Crystal, Space group, Case, Method, Remark, Result
cyclo[CH(CH₂CH₃)CH₂CH₂CH₂CH₂]* → cyclo[C(CH₂CH₃)CH₂CH₂CH₂CH₂]* + H* on Rh(211), -, -, rev-vdW-DF2, -, C-H distance in the transition state (breaking bond) 1.49 Å; magnitude of the transition state's imaginary frequency (rigid slab) 857 cm-1; net Bader charge on the adsorbate in the transition state 0.10 e; zero-point correction to the forward barrier -0.15 eV
gaseous SiI4, -, name: silicon tetraiodide, ωB97X-D3(BJ), -, Hirshfeld charge on the Si atom 0.15 e; Hirshfeld charge on each I atom -0.04 e
gas-phase reaction InCp3 + H2O → InCp2(OH) + CpH, -, -, PBE0-D3(BJ), not checked against measurements; the saddle lies below the separated products; the barrier from the reactants' complex may be much higher, "activation enthalpy at 298 K (one step, from separated reactants) 11.5 kJ/mol; activation entropy at 298 K and 1 bar (one step, from separated reactants) -182 J/(mol K)"
NiTaAs, "Pnma, orthorhombic", "r2SCAN structure, axes b < a < c", LAK + Boltzmann transport with a constant mean free path, the same calculation in r2SCAN missed its lab check, apparent carrier density from the size of the mean Hall coefficient at 295 K 0.250 ×10²² cm⁻³; Hall mobility at 295 K per nm of mean free path 5.09 cm²/(V s)
HCOOH adsorbed on the bare (110) facet of Mo, -, "coverage 0.89 per nm², intact", rev-vdW-DF2, -, shortest bond from adsorbate C to surface Mo 2.20 Å
gas-phase dissociative electron attachment e⁻ + Me2NNH2 → CH3N(CH2)NH2 + H⁻, -, "parent molecule: 1,1-dimethylhydrazine", r2SCAN-D4//ωB97X-D3(BJ), not checked against measurements, thermochemical threshold energy at 0 K 3.05 eV
indium gallium zinc oxide, "P2/m, monoclinic", "N–N defect pair (N_O–N_O), Ga and Zn ordered in rows, charge +3, spin 1/2, on the O site with 2 Ga and 2 Zn at a mean 1.99 Å and the O site with 1 Ga and 3 In at a mean 2.15 Å, about Cs symmetry, nucleus: N with 1 N at 1.18 Å and 1 Ga at 1.98 Å, part of the defect, 1.18 Å from the atom with the most spin", r2SCAN on HSE06 geometries, -, quadrupole coupling eQVzz/h of ¹⁴N 3.89 MHz; net spin on the atom (in its Voronoi cell) 0.278 electrons
"clean Si(001)-2×1, with its top three layers of Ge", -, "reaction Si2H6(g) → Si2H5* + H* (dissociative adsorption) at the two atoms of one dimer (bare Ge and bare Ge), 2.36 nm² cell", transition-state theory on r2SCAN+rVV10, this method missed its lab check on barriers, "log10 of the rate constant of crossing the barrier in s⁻¹ (from the adsorbed state, 800 °C) 9.6; log10 of the rate constant of crossing the barrier in s⁻¹ (from the adsorbed state, 1000 °C) 10.0"
HF-assisted H₂O₂ oxidation of the Si-Si bond of the Si model cluster Si(SiH₃)F₂-SiH₃ in aqueous solution, -, "3 further explicit waters, etchant at 1 mol/L, its parts already together, multistep oxidation", ωB97M-V/C-PCM//B3LYP-D4, this method missed its lab check, "Gibbs energy of the reactant complex relative to the separated reactants (25 °C) 27.6 kJ/mol; Gibbs energy of the intermediate relative to the separated reactants (adduct, 25 °C) 46.8 kJ/mol; Gibbs energy of the second transition state relative to the separated reactants (Si-O forms, Si-Si breaks, O-O breaks and H transfer, 25 °C) 79.8 kJ/mol; Gibbs energy of the product complex relative to the separated reactants (25 °C) -531.7 kJ/mol"
gas-phase reaction InMe2(OH) → InMe(OH) + Me, -, -, ωB97M(2)//PBE0-D3(BJ), not checked against measurements, bond dissociation enthalpy at 298 K 262.7 kJ/mol
"near-interface V_O, monoclinic HfO₂(001) on amorphous SiO₂", -, "2.0 Å into the amorphous SiO2 from interface 1, at a site bonded to 2 Si", TASK, one site in one model; a metastable level in HSE06; a nearby site is lower; a lower state of another sort isn't counted; the same calculation in HSE06 missed its lab check, transition level above valence band of monoclinic HfO2 (+1/0) 3.19 eV
clean W(110) surface, -, "reaction Zr(NMe2)4 → Zr(NMe2)3* + NMe2* (Zr(NMe2)4 = tetrakis(dimethylamido)zirconium) at a full inhibitor layer of acetic acid (bound by AcOH → C2H3O2* + ½ H2; 7.4 per nm²), 1.48 nm² cell, gas at 10 Pa", transition-state theory on rev-vdW-DF2//r2SCAN+rVV10, "not checked against measurements; from a constrained structure, not a true saddle; the inhibitors move aside, over an unknown barrier; with estimated vibrations", log10 of the rate constant of the reaction from the adsorbed state in s⁻¹ (250 °C) -53.0
gas-phase reaction e + CH₂(SiCl₃)₂ → SiCl₃⁺ + SiCl₃CH₂ + 2e, -, parent molecule: bis(trichlorosilyl)methane, B2GP-PLYP-D3(BJ)//ωB97X-D3(BJ), not checked against measurements, thermochemical threshold energy at 0 K 11.76 eV
bare Ru(0001), -, "reaction [C5H14NSi]* + AlCl3 → Cl* + [C5H14NSi]AlCl2* at a full inhibitor layer of (dimethylamino)trimethylsilane (bound by SiMe3(NMe2) → SiC5H14N* + ½ H2; 1.9 per nm²), 1.57 nm² cell", optB88-vdW//r2SCAN+rVV10, not checked against measurements; other bonds change too, reaction energy (from the separated reactants to the adsorbed products) -1.71 eV
amorphous Ga₂O₃ (a-Ga₂O₃), -, "Ga atom (bonded to 5 O; 3.54 Å from the defect) at an O vacancy holding two H (charge 0; as two H on metals; the missing O was bonded to 3 Ga; nearest metals Ga at 1.7 Å, Ga at 1.9 Å, Ga at 2.1 Å, Ga at 2.9 Å and Ga at 3.2 Å)", r2SCAN, not checked against measurements; a learned potential made the glass; with the core hole its sign may differ, initial-state Ga 1s binding-energy shift (relative to its element's mean in the defect-free film) 0.20 eV; initial-state Ga 1s binding-energy shift (relative to the same atom without the defect) 0.06 eV
Ni₄ZrP₂, "P4₂/mnm, tetragonal", r2SCAN structure, PBEsol + Boltzmann transport with a constant mean free path, not checked against measurements, "transverse orbital magnetoresistance Δρ/ρ (averaged over three axes, with field times mean free path at 100 T nm) 1.8 %; transverse orbital magnetoresistance Δρ/ρ (averaged over three axes, with field times mean free path at 1000 T nm) 44 %; longitudinal orbital magnetoresistance Δρ/ρ (averaged over three axes, with field times mean free path at 100 T nm) 0.72 %; longitudinal orbital magnetoresistance Δρ/ρ (averaged over three axes, with field times mean free path at 1000 T nm) 14 %"
3C-carborundum, -, "substitutional P impurity at the Si site (P_Si), charge +1, no free-carrier scattering", HSE06 (partly with r2SCAN force constants) + T-matrix and Boltzmann transport, the same calculation in r2SCAN missed its lab check on dopants that give free carriers; the defect's scattering is probably a little low, threshold defect concentration (lowering the lattice thermal conductivity at 300 K by 10%) 2.2e+20 cm⁻³
amorphous HfO2 with 6.7 OH per nm², -, "tetrakis(dimethylamido)hafnium adsorbed on a full inhibitor layer of butanethiol (bound by BuSH + OH* → C4H9S* + H2O; 3.3 per nm²), 1.19 nm² cell, gas at 10 Pa", transition-state theory on rev-vdW-DF2//r2SCAN+rVV10, not checked against measurements; one patch of a glass that a learned potential made; with estimated vibrations, "log10 of the equilibrium fractional coverage by the intact molecule, ignoring reactions (250 °C) -8.7"
β-Si₃N₄(0001) surface with 6.0 NH₂ and 6.0 NH groups per nm², -, "F atom (bonded to Ti; one of 2 alike) of intact adsorbed TiF4, coverage 0.67 per nm²", PBEsol ΔSCF on r2SCAN+rVV10 geometries, not checked against measurements, core-level F 1s binding-energy shift (relative to F bonded to Ti in gaseous TiF4) -4.08 eV
amorphous indium gallium oxide with an atomic In:Ga ratio of 2:1, -, hydroxyl's O at interstitial H (charge -1; with two electrons trapped on metals), r2SCAN ΔSCF, a learned potential made the glass; some sites may ionize in a larger cell; some sites aren't minima in HSE06; some sites include a lasting rearrangement of the glass; most sites are probably less stable than at charge +1, scatter (1σ) of the core-level O 1s binding-energy shift (over 8 sites) 0.73 eV
gas-phase dissociative attachment (e + ScH₂(OH) → OH + ScH₂⁻), -, -, r2SCAN-D4//ωB97X-D3(BJ), not checked against measurements, thermochemical threshold energy at 0 K 4.66 eV
gas-phase dissociative ionization e⁻ + PH2(OEt) → PH2 + OEt⁺ (rearranged) + 2 e⁻, -, -, ωB97M-V//ωB97X-D3(BJ), not checked against measurements, thermochemical threshold energy at 0 K 9.65 eV
α-quartz SiO2, P3221, "Pd on Si's site, in its lowest form at each charge", r2SCAN, the spin is unsure; the supercell may bias an open shell's anisotropy; not checked against measurements, "slope of the formation energy with tensile biaxial strain in the (001) plane (charge 0) 31 meV/%; slope of the formation energy with tensile strain under uniaxial stress along [100] (charge 0, minimum over orientations) -22 meV/%; slope of the formation energy with tensile strain under uniaxial stress along [100] (charge 0, maximum over orientations) 32 meV/%"
non-crystalline Na₂Si₂O₅, -, "reaction Na-O + H2O → Na-OH + H-O of one molecule with one Na-O bond, at one 2.2 Å bond picked as typical, with the attacked Na bonded to 6 O, and the leaving O to 1 Si and 3 Na at angles of 93°, 103° and 124° to the bond, with the molecule beside it, before it reacts", r2SCAN+rVV10, a learned potential made the glass; other bonds change too, distance from the attacked Na to the leaving O 2.19 Å; distance from the attacked Na to the molecule's O 3.86 Å; distance from the molecule's O to the transferred H 0.98 Å; distance from the leaving O to the transferred H 4.84 Å